Simulation summary

compound; space group; case; functional; computed minimum direct band gap [eV]
S4 Se6 Sn3 Ti2; Cm; free-standing 2D crystal, number of layers: 1; HSE06+D3(BJ); 1.314
As2 S1 Se2; R-3m; free-standing 2D crystal, number of layers: 2; r²SCAN+D3(BJ); 0.915